Computed values

* indium aluminum arsenide (In3AlAs4) in R3m, neutral Al antisite on the As site (AlAs) (site 4 of 4), cell size N_atoms = 32: PBEsol average outward breathing displacement of the defect's nearest neighbours 0.025 Å, largest displacement of a host atom 0.065 Å
* Si3Ge5 in P-43m: GW (G0W0 from PBE) calculated VBM–CBM gap 0.96 eV
* Ca2AsCl in P3m1, S substituting for Cl, 1 in 9: PBE (remark: doubtful: it includes the strain energy of another functional's geometry) substitution energy 1.51 eV
* GeSi2N4 in P21/m, (010) surface, 7.5 Å film: PET-OMat-S+D3(BJ) (machine-learned potential) surface energy γ 2.77 J/m2
* FeNiCl4 in C2/m, sheet, 1 layer: rev-vdW-DF2 WF 5.86 eV
* Ta3WMo2 in Amm2: r2SCAN mean density of states in a window of roughly ±0.4 eV centred on EF 0.683 states/eV per atom
* mercury lead oxide (HgPbO3) in R-3c, N dopant on an O site (NO), x_N = 16.7%: PBEsol cell parameter a 5.883 Å, c 14.54 Å, average distance from the dopant site to its 3 nearest neighbors 2.240 Å, relative variation of the volume per atom 1.154 %
* indium monosulfide in P63/mmc, 2D sheet, 3-layer: revPBE+D3(BJ) conduction band minimum below the vacuum level 4.67 eV
* InSb3Te6, Bi dopant on a Te site (BiTe) (site 5 of 6) in a sheet, 1 out of 12: PBEsol cell parameter a 4.213 Å, unit cell dimension b 7.283 Å, vertical height h between the lowest and highest atoms 7.465 Å, average distance from the dopant site to its 3 nearest neighbors 2.990 Å, change in the in-plane area per atom -0.783 %
* anti-ThCr2Si2-type Gd2BiO2, (101)-oriented surface, 11.2 Å thick film: MACE-MPA-0 (machine-learned potential) surface energy γ 0.80 J/m2
* Sb4Se3Te3 in C2/m, (010)-oriented surface, 4.1 Å thick film: MACE-MPA-0 (machine-learned potential) surface energy γ 0.13 J/m2
* iron diantimonide in Pnnm, (010)-oriented surface, 6.5 Å thick film: MACE-MPA-0 (machine-learned potential) surface energy γ 0.85 J/m2
* Pb4SnS2Te3 in R-3m: r2SCAN (remark: doubtful) hole effective mass (harmonic mean over directions) 0.116 m₀
* K3P in P63/mmc, (0001) surface, 14.6 Å film: PBE0@PBE ionization potential (IP) 2.92 eV
* tungsten phosphide in I41md, Se dopant on a P site (SeP), 1 out of 18: PBEsol substitution energy 1.94 eV
* Sn3GeO8 in Pmm2, neutral vacant Sn site (VSn) (site 6 of 6), cell size N_atoms = 24: PBE total magnetic moment per cell 4 μ_B, largest atomic spin magnetic moment 0.623 μ_B
* chalcopyrite silver indium selenide in I-42d: MACE-MPA-0 (machine-learned potential) E_f -0.44 eV per atom [observed: formation enthalpy = -241.8 kJ/mol]
* ZnIn2GeO6 in R-3, Bi dopant on a Ge site (BiGe), 1 out of 4: PBE cell parameter a 5.477 Å, c 14.23 Å, average distance from the dopant site to its 6 nearest neighbors 2.203 Å, relative variation of the volume per atom 6.109 %
* zinc chloride in R-3m, 2D sheet, 2-layer: rev-vdW-DF2 cleaving energy 0.22 J/m2
* edgarbaileyite (Hg6Si2O7): HSE06@PBE calculated widest gap in the density of states around EF 2.086 eV, calculated HOMO-LUMO gap 2.086 eV
* beryllium nickel silicide (Be4NiSi) in F-43m, neutral vacant Be site (VBe), 24-atom supercell, referenced to the pure elements: PET-OMat-S (machine-learned potential) defect formation energy 0.19 eV
* indium aluminum oxide (In3AlO6) in R3, neutral vacant In site (VIn) (site 2 of 3), 40-atom supercell, referenced to the pure elements: MACE-MPA-0 (machine-learned potential) defect formation energy 6.40 eV
* tantalum vanadium oxide (Ta3VO10) in Amm2, neutral vacant O site (Va_O) (site 5 of 6), cell size N_atoms = 28: PBE average outward breathing displacement of the defect's nearest neighbours 0.479 Å, largest displacement of a host atom 0.537 Å
* WSSe in P-3m1, 2D sheet, 1 layer thick: PBE+D3(BJ) cleaving energy 0.57 J/m2
* germanium, (001)-oriented surface, slab thickness 8.6 Å, H-passivated: HSE06 calculated smallest direct gap 1.827 eV
* cesium sodium fluoride (CsNaF2) in R-3m, (11-20)-oriented surface, 9.5 Å thick film: PBE conduction band minimum below the vacuum level 0.96 eV
* spinel ZnIn2O4 in Fd-3m: LDA E_f -1.74 eV per atom
* Sn2GeSi5 in Amm2: LDA V/N 22.8 A^3/atom
* Sr4Hf4Pb4BiAs in P1: PET-OMAD-S (machine-learned potential) G_Hill 21.82 GPa, Young's modulus (Voigt–Reuss–Hill average) 56.82 GPa, highest Γ-point phonon frequency of the simulation cell 205.2 cm⁻¹, enthalpy of mixing ΔH_mix from the Cc end members Sr2Hf2Pb2Bi and Sr2Hf2Pb2As -9.217 meV/atom, Hill-averaged Poisson ratio 0.302, longitudinal wave velocity of the polycrystalline aggregate 2.893 km/s
* Ag-Al compound Ag3Al in Pmmn, (100)-oriented surface, 4.6 Å thick film: PBEsol surface energy γ 1.00 J/m2
* hafnium niobium carbide (Hf3Nb2C5) in C2/m, S dopant on a C site (SC) (site 3 of 3), 1 out of 15: rev-vdW-DF2 mean density of states in a window of roughly ±0.4 eV centred on EF 0.270 states/eV per atom
* yttrium scandium nitride (YSc2N3) in P-3m1, C dopant on a N site (CN) (site 3 of 3), x_C = 16.7%: PBE (remark: doubtful) total magnetic moment per cell 0.105 μ_B, largest atomic spin magnetic moment 0.063 μ_B